Calculated properties

Task: estimate the HISS result for the yttrium copper telluride YCu₅Te in P4/mmm.
Answer: density of states within about 0.2 eV of the Fermi level 0.367 states/eV per atom